Simulation summary

one Cl atom replacing one O atom in a-InGaZnO4 at a reduced density of 5.24 g/cm³, charge -1, as a chloride ion, with two electrons trapped near it, with Cl bonded to Zn at 2.53 Å, In at 2.80 Å by r2SCAN (remark: a learned potential made the glass; the ion has left its site, so it's more like an interstitial near a neutral vacancy) => highest harmonic wavenumber of the defect with the host atoms frozen 204 cm^-1, QTAIM charge of that Cl atom -0.71 e